At the r²SCAN level, rutile GeO2 (P42/mnm) with Ti at 2.08% of the Ge positions and a dopant density of 7.5 × 10²⁰ /cm³ (periodic array of neutral dopants, at the undoped r2SCAN lattice, site symmetry mmm) (remark: not checked against measurements) shows an average bond length around Ti of 1.937 angstrom, a minimum nearest-neighbour distance of Ti of 1.929 angstrom, a maximum nearest-neighbour distance of Ti of 1.953 angstrom, a Ti displacement from the substitutional site of 0.00 angstrom and a ⟨dNN⟩ of the replaced atom in the pure host of 1.888 angstrom.